Simulation summary

| Compound | Symmetry | Case | Theory | Remark | Result |
|---|---|---|---|---|---|
| zinc-blende InP | F-43m | defect pair of nitrogen incorporated on the phosphorus sublattice and a phosphorus vacancy (N_P–V_P), global-minimum configuration found for each charge state | HSE | - | lower bound over defect orientations of the formation energy change per unit tensile biaxial strain in the (001) plane, charge +3, Fermi level at VBM -49 meV/%; (dE_f/dε_∥)_max over orientations, (001) biaxial strain, tension positive, q = +3, EF = E_VBM 4 meV/%; strain sensitivity of the defect formation energy under [110] uniaxial tensile stress, signed minimum over orientations (q = +3, Fermi level at VBM) -44 meV/%; maximum strain derivative of the defect formation energy over orientations, uniaxial tension along [110], charge state +3, Fermi level at the VBM 3 meV/% |
| monoclinic Ga2O3 | - | defect pair of beryllium incorporated on the gallium sublattice and silicon incorporated on the gallium sublattice (Be_Ga–Si_Ga), charge 0, on the Ga site with 4 O at 1.84 to 1.87 Å, atom: O with 1 Si at 1.64 Å, 1 Be at 1.78 Å and 1 Ga at 2.02 Å, 1.6 Å from the defect | PBEsol ΔSCF on r2SCAN geometries | such values missed their lab check | O 1s binding energy shift with respect to the corresponding site in the pristine bulk 0.26 eV; O 1s core-level binding energy shift relative to the average over O sites in the perfect crystal 0.37 eV |
| Co | P63/mmc | free-standing 1.19 nm thick (0001) film, 6 atomic layers, with 9.6 Cl atoms/nm² adsorbed in an ordered layer on the top face, 300 K, current along [1-100] | RPBE on rescaled PBEsol geometries | not checked against measurements; the adsorbed atoms are so close that they probably repel and overlap | ballistic conductance per unit width for a Fermi level shift of -0.2 eV 15.4 G₀/nm; ballistic conductance per unit width for a Fermi level shift of -0.1 eV 15.7 G₀/nm; ballistic conductance per unit width for a Fermi level shift of +0.1 eV 16.3 G₀/nm; ballistic conductance per unit width for a Fermi level shift of +0.2 eV 17.2 G₀/nm |
| hydrogen transfer to the surface (SiHCl3* → SiCl3* + H*) on tetragonal WSi2(112) with Si termination and an initial Si adatom density of 14.5 nm⁻² | - | surface cell area 1.24 nm² | optB88-vdW//rev-vdW-DF2 | the same calculation in rev-vdW-DF2 missed its lab check on clean surfaces' barriers; the search may have missed a lower arrangement of the layer | apparent activation energy relative to the gas-phase reactant -0.06 eV; TS energy shift, covered minus clean surface, gas-referenced -0.07 eV |
| diamond (C) | - | defect pair of a substitutional germanium atom and a carbon vacancy (Ge_C–V_C), charge -1, spin 1/2, about C2h symmetry, nucleus: Ge with 6 C at 2.00 to 2.02 Å, part of the defect, 2.02 Å from the atom with the most spin | HSE | the isotropic part lacks core polarization | germanium-73 hyperfine tensor eigenvalue closest to zero 48.9 MHz; ⁷³Ge hyperfine principal value A2 (ordered by magnitude) 51.2 MHz; germanium-73 hyperfine interaction along the principal axis of strongest coupling 52.8 MHz |
| cubic Mo3Si | Pm-3n | boron interstitial defect (B_i), energetically preferred site, B with 1 Si and 4 Mo neighbors | r²SCAN | rough, from a coarse k-mesh | Ω_rel 10.9 Å^3 |
| amorphous In-Ga-Zn-O (In:Ga:Zn = 3:2:1) | - | O atom (bonded to 2 In, 1 Ga and 1 Zn; 3.53 Å from the defect) at interstitial H (charge +1; as a hydroxyl; nearest metals Ga at 2.4 Å, In at 2.6 Å, Ga at 2.7 Å, Ga at 2.7 Å and In at 3.2 Å) | r²SCAN | such values missed their lab check; a learned potential made the glass | ¹⁷O quadrupolar coupling constant C_Q 3.10 MHz; EFG tensor asymmetry 0.62 |
| reaction Ru(CH2CHCHCH2)(PhEt)* → Ru(PhEt)* + CH2CHCHCH2* on Ru(10-15) precovered with 1.2 PhEt per nm² | - | 1.69 nm² cell, PhEt: ethylbenzene | harmonic transition-state theory on optB88-vdW//rev-vdW-DF2 | the same calculation in rev-vdW-DF2 missed its lab check on clean surfaces' barriers; an adsorbate's ring lies on the surface, and has nearly left its metal; the barrier may be too high, as the path starts above the reactants' lowest state; the saddle has no imaginary mode on a rigid slab; may be too fast, as any rise to the separated fragments isn't counted | log10 of the forward rate coefficient in s⁻¹ at 200 °C 6.4; log10 of the forward rate coefficient in s⁻¹ at 300 °C 7.6; log10 of the forward rate coefficient in s⁻¹ at 400 °C 8.5 |
| the reaction Al(N(CH3)2)(hfac)* → Al(hfac)* + N(CH3)2* on Al/Cu-terminated θ-CuAl2(101) | - | hfac: hexafluoroacetylacetonate | RPBE//rev-vdW-DF2 | - | activation barrier relative to the adsorbed reactant 0.97 eV |
| α-AlF3 (11-20) | - | reaction AlI2* + F* → Al vacancy + AlFI2(g) at a top Al atom (originally bonded to 5 F), 1.39 nm² surface cell | r2SCAN+rVV10 | not checked against measurements; a state may be metastable | energy required for desorption of the etch product 3.63 eV |
| cubic BN | F-43m | defect pair of sulfur incorporated on the nitrogen sublattice and a boron vacancy (S_N–V_B), charge -1, spin 1/2, about C3v symmetry, nucleus: B with 4 N at 1.49 to 1.58 Å, 2.83 Å from the atom with the most spin, mean of 6 alike | HSE | in a test radical the isotropic part was over 25% off the all-electron value | isotropic ¹¹B hyperfine coupling constant -4.95 MHz; ¹¹B anisotropic hyperfine constant b (A∥ = a + 2b) 0.92 MHz |
| wz-AlN:Mg,Ge with 12.5% Mg and 12.5% Ge as percentages of all cation sites | - | σ = 0, Al36Mg6Ge6N48 SQS (one configuration), homogeneous P reversal, wurtzite → h-BN-like → inverted wurtzite | r2SCAN+rVV10 | - | mean anion displacement relative to the cations 1.190 Å; mean effective charge of an anion over its switching displacement -2.99 e |
| CaMgSi2O6 in the amorphous state | - | reaction Si-O + NH3 → Si-NH2 + H-O of one molecule with one Si-O bond, one bond selected for low product energy, r = 1.65 Å, CN(attacked Si) = 4 O, CN(leaving O) = 1 Si + 2 Mg, angles to the bond at the leaving atom 113° and 125° | r2SCAN on r2SCAN+rVV10 geometries | barely checked against measurements; a learned potential made the glass; other bonds change too; probably about 0.2 eV too low, to judge by coupled cluster on molecules; the search is unsure in glasses with a metal; includes the molecule's move from another atom, where it may react more easily | energy barrier relative to the most stable pre-reaction complex at the bond 2.26 eV |
| adsorbed TaF5 on the NH-terminated TiN(111) surface, with NH groups occupying all of the next N positions | - | molecular adsorption, coverage 1.08 nm⁻² | r2SCAN+rVV10 | an idealized termination | q_ads (Bader, net) -0.26 e; work function change upon adsorption 2.37 eV |
| otherwise H-covered Si(111) | - | band of the Si-H stretch of SiH bonded to three Si (2 modes per cell) at the reacting site after the step B2H6(g) → BH3* + BH3(g) (at two neighbouring top atoms (bare Si and bare Si)), 1.2 nm² cell | r2SCAN+rVV10 | the product may have lower forms | intensity-weighted harmonic frequency ΣI_iω_i/ΣI_i 2177 cm^-1; fundamental frequency in the Morse oscillator model 2098 cm^-1; harmonic wavenumber with deuterium substituted for hydrogen 1565 cm^-1 |
| gaseous Zn2(C9H18NO)2(Et)2 in the saturated vapor over solid Zn2(C9H18NO)2(Et)2 (C9H18NO has SMILES CC1(C)CCCC(C)(C)N1[O-]) | - | molecular crystal, space group P-1, 1 formula unit per primitive cell, an ordered model of a disordered crystal | r2SCAN-D4//rev-vdW-DF2 | the same calculation in rev-vdW-DF2 missed its lab check on differences between like compounds; melting and decomposition are ignored; this method overstates metal-organics' vapor pressures, on average over tenfold | mole fraction at T(P_vap = 1 Torr) 0.99 |
| clean Ge(111)-(2×2) adatom reconstruction | - | reaction AlCl3(g) → AlCl2* + Cl* (dissociative adsorption; AlCl2 goes to the Ge rest atom and Cl to the Ge adatom) at an adatom and the nearest rest atom (bare Ge and bare Ge), 1.66 nm² surface cell | RPBE//r2SCAN+rVV10 | not checked against measurements | ΔE_ads before reaction (negative if bound) -0.71 eV; product energy referenced to the separated reactants -0.03 eV |
| amorphous In-Ga-Zn-O (In:Ga:Zn = 1:4:1) | - | Ga atom (bonded to 5 O; 3.50 Å from the defect) at an O vacancy holding one H (charge +1; as H on metal; the missing O was bonded to 1 In, 2 Ga and 1 Zn; nearest metals Ga at 1.8 Å, Zn at 2.1 Å, Ga at 2.3 Å, In at 2.4 Å and Ga at 3.5 Å) | r²SCAN | such values missed their lab check; a learned potential made the glass | C_Q (e²qQ/h) of ⁷¹Ga 23.7 MHz; EFG tensor asymmetry 0.33 |
| m-ZrO2 (space group P21/c) with substitutional Y at 3.12% and Gd at 3.12% of cation sites plus charge-compensating vacancies at 1.56% of O sites | - | fully relaxed, single Zr30YGdO63 SQS | DFT-LDA | not checked against measurements | energy relative to the polar orthorhombic Pca2_1 phase -26.8 meV per formula unit |
| gas-phase ion-pair formation e⁻ + Ni(CO)2(NCMe) → Ni(CO)2⁻ + MeCN⁺ + e⁻ | - | NCMe: acetonitrile | PBE0-D3(BJ)//ωB97X-D3(BJ) | not checked against measurements; the double hybrid and the other functionals disagree | thermochemical onset at 0 K 12.17 eV |
| OH-terminated α-cristobalite SiO2(101) with 4.9 single Si-OH groups per nm² | - | band of the antisymmetric C-H stretch of CH3 bonded to O (2 modes per cell) at the reacting site after the step O-H* + SiMe3(OMe) → O-SiMe2(OMe)* + CH4, cell area 1.6 nm² | r2SCAN+rVV10 | not checked against measurements; the product may have lower forms | per-cell infrared absorption intensity for light polarized normal to the surface 6.2 km/mol |
| HF adsorbed on Ru/Si-terminated CsCl-type RuSi(110) precovered with 15.4 F per nm² | - | 0.97 nm² cell | rev-vdW-DF2 | the surface itself rearranges; the layer rearranges into a lower form than its reference; an adsorbed state may be short-lived; the layer has a lower arrangement that the search missed; the search may have missed a lower arrangement of the layer; may include a further rebuilding of the surface; the layer is metastable | total net Bader charge summed over the adsorbate atoms 0.00 e; adsorption-induced work function change 0.26 eV; top harmonic vibrational frequency of the adsorbed species 3858 cm^-1 |
| amorphous InGaO_x (In/Ga = 2/1) | - | O atom (bonded to 4 In; 3.82 Å from the defect) at interstitial H (charge +1; as a hydroxyl; nearest metals In at 2.5 Å, In at 2.5 Å, In at 2.6 Å, In at 2.9 Å and Ga at 3.0 Å) | LAK on r2SCAN geometries | such values missed their lab check; a learned potential made the glass | ¹⁷O quadrupolar coupling constant C_Q 4.39 MHz |
| monoclinic HfO2 | - | defect pair of carbon incorporated on the oxygen sublattice and an oxygen vacancy (C_O–V_O), 4-fold Hf-coordinated O site (mean distance 2.20 Å) and 4-fold Hf-coordinated O site (mean distance 2.20 Å), total magnetic moment 1 μB for q = -1 and 0 μB for q = -2, metastable configuration for q = -1 | r²SCAN | such barriers missed their lab check, and real ones can be far lower | classical activation energy for electron capture at charge -1, from the CC diagram 0.01 eV; electron capture barrier from Marcus theory (initial charge state -1) 0.00 eV |
| wurtzite AlN | P63mc | Mo on Al's site, charge -1, spin 2, about C1 symmetry, nucleus: Al with 4 N at 1.86 to 1.91 Å, 3.17 Å from the atom with the most spin | DD-PBE0 on HSE06 geometries | the isotropic part lacks core polarization | isotropic component of the aluminum-27 hyperfine interaction 6.63 MHz; ²⁷Al anisotropic hyperfine constant b (A∥ = a + 2b) 0.51 MHz |
| reaction SiH3N(CH3)2* → SiH2N(CH3)2* + H* on Si-terminated NiSi2(111) precovered with 5.2 CH2CHCH2 per nm² | - | surface cell area 1.15 nm² | rev-vdW-DF2 | the layer has a lower arrangement that the search missed; the surface itself rearranges; the search may have missed a lower arrangement of the layer; the barrier may be too low, as DFT didn't follow the whole path | r(Si···H) of the scissile bond in the transition structure 2.47 Å; magnitude of the TS imaginary frequency with the slab atoms held fixed 843 cm^-1; net Bader charge of the adsorbate at the transition state -0.27 e; zero-point energy correction to the forward activation energy -0.07 eV |
| bare Cu(111) | - | C atom (in C2H5N; bonded to 2 H and N) of the adsorbed product of the step NMe2* → MeN=CH2* + H* (earlier: NMe2 is adsorbed alone), coverage 1.14 per nm² | RPBE ΔSCF on r2SCAN+rVV10 geometries | not checked against measurements; the product may have lower forms | core-level C 1s binding-energy shift (relative to C bonded to 3 H and N in gaseous HNMe2, after adding the adsorbate-free surface's work function) -1.85 eV |
| amorphous InGaO_x (In/Ga = 1/2) | - | O atom (neighbours Ga at 1.85 Å (which has 4 O), Ga at 1.92 Å (4 O), In at 2.11 Å (5 O); 2.26 Å from the defect) at an O vacancy (charge +2; the missing O was bonded to 1 In and 2 Ga; nearest metals Ga at 2.0 Å, Ga at 2.3 Å, In at 2.5 Å, Ga at 2.9 Å and Ga at 3.1 Å), 1 eV broadening, energies calibrated against the measured ZnO peak | r2SCAN with half a core hole | not checked against measurements; a learned potential made the glass | O K-edge σ_abs at peak 1 of 2 1.02 Mb; X-ray absorption cross-section σ at the 2nd of 2 O K-edge peaks 1.33 Mb |
| hydrogen interstitial close to the amorphous La2O3/amorphous SiO2 interface | - | a-La2O3 side, 2.8 Å from interface 1, nearest neighbors 1 La and 1 O (q = +1), 4 La (q = -1) | r²SCAN | one site in one model; a metastable level in HSE06; the H stays a proton, with its electrons on the stack's own atoms; not converged with the cell's size; its depth differs with its charge; the same calculation in HSE06 missed its lab check | (0/-1) charge transition level above the VBM of amorphous La2O3 1.51 eV |
| amorphous In-Ga-Zn-O (In:Ga:Zn = 10:1:1) | - | O atom (bonded to 4 In; 2.54 Å from the defect) at an O vacancy (charge 0; the missing O was bonded to 4 In; nearest metals In at 1.7 Å, In at 2.0 Å, In at 2.5 Å, In at 2.9 Å and Zn at 3.7 Å) | r²SCAN | not checked against measurements; a learned potential made the glass; with the core hole its sign may differ | O 1s binding energy shift without final-state effects, relative to the O average in the defect-free film 0.31 eV; O 1s BE shift (initial state only, same atom, defective minus pristine) 0.20 eV |
| deposition of MoSi2(s) from Mo(CO)6(g) and 8 SiHCl3(g), releasing 6 SiCl4(g), 6 CO(g) and 4 H2(g) | - | - | ωB97M-V with measured sublimation enthalpies and rev-vdW-DF2's formation energy of the solid | this method missed its lab check | ΔH_298K for the reaction 0.73 eV |
| HfZrO4 | Pc | chromium incorporated on the hafnium sublattice (Cr_Hf), polar orthorhombic phase, Hf and Zr in alternate (001) planes, charge 0, spin 1, about C1 symmetry, nucleus: Cr with 6 O at 1.79 to 2.15 Å, part of the defect and with the most spin | HSE | transition-metal guests' couplings missed their lab check; the orbital term is left out, and may be large | weakest principal component of the chromium-53 hyperfine interaction 5.59 MHz; intermediate-magnitude principal value of the ⁵³Cr hyperfine tensor 39.8 MHz; largest-magnitude principal HFCC Aii(⁵³Cr) 40.6 MHz; core-electron part of the ⁵³Cr isotropic HFCC 59.5 MHz |